First-principles data

crystal, system, functional, remark, C_Q (e²qQ/h) of ¹⁷O [MHz], quadrupole asymmetry parameter η
amorphous In-Ga oxide (In:Ga = 1:5), "O atom (neighbours Ga at 1.93 Å (which has 5 O), Ga at 1.96 Å (4 O), In at 2.10 Å (6 O), In at 2.28 Å (6 O); 3.58 Å from the defect) at an O vacancy (charge +2; the missing O was bonded to 3 Ga; nearest metals Ga at 1.6 Å, Ga at 2.4 Å, Ga at 3.1 Å, In at 3.3 Å and Ga at 3.6 Å)", LAK on r2SCAN geometries, such values missed their lab check; a learned potential made the glass; includes a lasting rearrangement of the glass, 3.84, 0.16